DFT results

When substitutional In on the Zr site in amorphous Zr41Si11N48 (unweighted average over sites) is calculated with r²SCAN (remark: not checked against measurements; a learned potential made the glass; other atoms move most in some hops; sites were chosen for an easy hop of the host's atom), the migration energy for exchange with a neighbouring Zr vacancy is 0.67 eV.